{"compound": "VCr3MgS8", "space_group": "#160", "method": "r2SCAN meta-GGA", "pressure derivative of the band gap [meV/GPa]": 17.2, "calculated slope of Eg versus the natural logarithm of volume [eV]": -1.13, "calculated direct band gap deformation potential ∂Eg,dir/∂ln V [eV]": -0.47, "slope of ln(magnetic moment) vs. ln(volume)": 0.22, "bulk modulus [GPa]": 65.9}
{"compound": "NiPbNa2Cl6", "space_group": "#146", "method": "r2SCAN+U+rVV10", "total magnetic moment per atom [μB/atom]": 0.0}
{"compound": "Nb2LaBa3O9", "space_group": "#164", "method": "r2SCAN meta-GGA", "ρ × λ (worst axis) [×10⁻¹⁶ Ω m²]": 36.5, "transport spin polarization [%]": 17}
{"compound": "AgBaNaH4", "space_group": "#156", "method": "r2SCAN meta-GGA", "electronic band gap at the r2SCAN level without SOC [eV]": 2.79}